First-principles data

When the reaction Ru(cod)(CO)3* → Ru(CO)3* + cod* on Ru(0001) precovered with 1.3 cod per nm² (1.59 nm² cell, cod: 1,5-cyclooctadiene) is calculated with harmonic transition-state theory on RPBE//rev-vdW-DF2 (remark: only an estimate, as no saddle converged; may be too fast, as any rise to the separated fragments isn't counted), the log10 of the reactive sticking probability at 300 °C, assuming no blocking by the layer is -20.2.

When the reaction Ir(MeCp)(chd)* → Ir(chd)* + (MeCp)* on Ir(211) precovered with 7.7 CO per nm² (1.82 nm² cell, chd: 1,3-cyclohexadiene) is calculated with harmonic transition-state theory on rev-vdW-DF2 (remark: this method missed its lab check on clean surfaces' barriers; any barrier to entering the layer is left out; may be too fast, as any rise to the separated fragments isn't counted), the log10 of the reactive sticking probability at 300 °C, assuming no blocking by the layer is 0.0.

When the reaction Ti(CH3)2Cp2* → Ti(cyclo[CCHCHCHCH])(CH3)2(Cp)* + H* on Si-terminated C54-TiSi2(111) precovered with 3.9 N(CH3)2 per nm² (1.82 nm² cell) is calculated with harmonic transition-state theory on RPBE//rev-vdW-DF2 (remark: the surface itself rearranges; the layer rearranges into a higher form than its reference, and a lower one may exist; the search may have missed a lower arrangement of the layer; the barrier may be far too high, as the top wasn't joined to the reactant; no saddle, as the path falls straight to the products; may be too fast, as any rise to the separated fragments isn't counted), the log10 of the reactive sticking probability at 300 °C, assuming no blocking by the layer is -40.8.

When (CH3)2NNH2* dissociation into N(CH3)2* and NH2* on Cl-precovered Mo(110) (8.0 Cl/nm²) (1.12 nm² of surface per periodic cell) is calculated with harmonic transition-state theory on optB88-vdW//rev-vdW-DF2 (remark: the same calculation in rev-vdW-DF2 missed its lab check on clean surfaces' barriers; the barrier may be too high, as the path starts above the reactants' lowest state; the layer rearranges into a higher form than its reference, and a lower one may exist; may be too fast, as any rise to the separated fragments isn't counted), the log10 of the reactive sticking probability at 300 °C, assuming no blocking by the layer is -8.2.

We ran harmonic transition-state theory on r²SCAN+rVV10//rev-vdW-DF2 on *H<sub>2</sub>O<sub>2</sub> → *OOH + *H on Rh(111) predosed with chlorine to 6.0 atoms nm⁻² (supercell area of 1.01 nm²) (remark: the same calculation in rev-vdW-DF2 missed its lab check on clean surfaces' barriers; any barrier to entering the layer is left out; the slab's lower magnetic state isn't used) and found that its log10 of the reactive sticking probability at 300 °C, assuming no blocking by the layer is -1.8.

When the Co(CH<sub>2</sub>CHCH)(CO)<sub>3</sub>–H bond-breaking step Co(CH<sub>2</sub>CHCH<sub>2</sub>)(CO)<sub>3</sub>* → Co(CH<sub>2</sub>CHCH)(CO)<sub>3</sub>* + H* on Si-terminated CoSi<sub>2</sub>(111) with 5.4 CH<sub>3</sub> nm⁻² preadsorbed (supercell area of 1.49 nm²) is calculated with harmonic transition-state theory on rev-vdW-DF2 (remark: this method missed its lab check on clean surfaces' barriers; the surface itself rearranges; any barrier to entering the layer is left out; may be too fast, as any rise to the separated fragments isn't counted), the log10 of the reactive sticking probability at 300 °C, assuming no blocking by the layer is -3.2.

We ran harmonic transition-state theory on rev-vdW-DF2 on the decomposition of WOCl<sub>4</sub>* to WCl<sub>4</sub>* + O* over silicon-terminated tetragonal WSi<sub>2</sub>(112) with preadsorbed hydrogen (7.2 atoms/nm²) (supercell area of 1.24 nm²) (remark: this method missed its lab check on clean surfaces' barriers; the layer rearranges into a higher form than its reference, and a lower one may exist; any barrier to entering the layer is left out; DFT didn't follow the whole path; may be too fast, as any rise to the separated fragments isn't counted) and found that its log10 of the reactive sticking probability at 300 °C, assuming no blocking by the layer is -3.9.

When the decomposition of SiCl<sub>4</sub>* to SiCl<sub>3</sub>* + Cl* over silicon-terminated NbSi<sub>2</sub>(10-12) with preadsorbed fluorine (16.3 atoms/nm²) (supercell area of 1.53 nm²) is calculated with harmonic transition-state theory on r²SCAN+rVV10//rev-vdW-DF2 (remark: the same calculation in rev-vdW-DF2 missed its lab check on clean surfaces' barriers; the layer has a lower arrangement that the search missed; the barrier may be too high, as the path starts above the reactants' lowest state; the surface itself rearranges; counts from the reactant's rearranged layer; the top may be too high, as its layer is in a higher form than the reactant's; may include a further rebuilding of the surface; may be too fast, as any rise to the separated fragments isn't counted), the log10 of the reactive sticking probability at 300 °C, assuming no blocking by the layer is -32.4.